rigid-ion Morse (force field) gives BaCaO2 [P4/mmm] (remark: doubtful: the cell and its end members may not have kept one structure) an energy of mixing from BaO and CaO in the Fm-3m structure of 187.1 meV/atom.